Calculated properties

[RPBE//rev-vdW-DF2] TaCp adsorbed on N-terminated ε-TaN(10-11) (remark: the same calculation in rev-vdW-DF2 missed its lab check): formation energy E_f with respect to solid tantalum and gaseous CH4 and H2 = 5.40 eV
[r²SCAN] an O vacancy near the interface of HfO2/SiO2 on Si0.75Ge0.25(001) strained to Si, 2.2 Å into the amorphous SiO2 from interface 1, the upper (001) face of Si0.75Ge0.25 against SiO2, at a site bonded to 2 Si, Fermi level at the VBM of Si0.75Ge0.25, against O2 molecules (remark: one site in one model; not checked against measurements): ΔEf, charge state 0 = 5.62 eV
[HSE06] interstitial F in a-InGaZnO4 at a reduced density of 4.75 g/cm³, fluoride site in the -1 state, F–cation distances 2.06 Å (Ga) and 2.18 Å (In), EF at the CB edge, ref. ½F2 (remark: a learned potential made the glass; not checked against measurements; one site in one model): ΔEf (charge -1) = -3.33 eV
[DD-PBE0] (O2)_i in amorphous In–Ga–Zn–O (In:Ga:Zn = 2:3:1), site next to a void, relaxing at q = 0 to triplet O2 with no O–metal bonds, Fermi level at the CBM, referenced to gas-phase O2 (remark: a learned potential made the glass; not checked against measurements, and a related check on crystals missed; without dispersion; one site in one model): ΔEf (charge 0) = 1.18 eV, ΔEf (charge -2) = -0.98 eV